Calculated properties

r2SCAN predicts that MgVO3 [C2/m] has a volumetric mass density of 4.06 g cm⁻³, an energy relative to competing phases of 51 meV atom⁻¹ and a cohesive energy E_c of 5.74 eV per atom. r2SCAN+U predicts that TlFeI3 [Pnma] has a volumetric mass density of 6.05 g cm⁻³ and an energy relative to competing phases of -10 meV atom⁻¹. r2SCAN+rVV10 predicts that Cs2ZnRu(CN)6 [Fm-3m] has a volumetric mass density of 3.32 g cm⁻³, an energy relative to competing phases of -21 meV atom⁻¹ and a cohesive energy E_c of 5.57 eV per atom. r2SCAN predicts that Na₂HgSiS₄ [I4̄] has a volumetric mass density of 3.43 g cm⁻³.